Computed values

Compound & System & Functional & Atomic-sphere-projected spin magnetic moment of the aluminum at 86.51 fs into the trajectory [Bohr magnetons] & Atomic-sphere-projected spin magnetic moment of the aluminum at 106.32 fs into the trajectory [Bohr magnetons] & Atomic-sphere-projected spin magnetic moment of the aluminum at 123.97 fs into the trajectory [Bohr magnetons] & Atomic-sphere-projected spin magnetic moment of the aluminum at 147.08 fs into the trajectory [Bohr magnetons] \\
\hline
initially bare Al(110), then modified (added Cl: 4.4 per nm²) & recoil ejection of Al from the surface, kick along the outward normal to the Al atom, which has 7 Al-Al and 2 Al-Cl bonds to the surface and lies 2.12 Å below the highest atom, 0.90 nm² cell at 0 K, one trajectory after a recoil of 10.26 eV & r²SCAN molecular dynamics & 0.00 & 0.00 & 0.00 & 0.00 \\